[HSE06 on r2SCAN geometries] a-HfO₂ with 6.7 OH per nm², modified by swapping OH for Br at 3.3 per nm², recoil ejection of Hf from the surface, 0 K, 1.19 nm² cell, Hf kicked outward along the normal, 5 Hf-O and 2 Hf-Br bonds to the surface, 3.55 Å below the topmost atom (remark: not checked against measurements; a learned potential made the glass): unrelaxed removal energy of neutral Hf (all atoms fixed) = 23.89 eV